Simulation summary

## SrPdP (#194), (11-20) surface, 4.1 Å film
DFT-PBEsol results
surface energy γ: 1.1 J m-2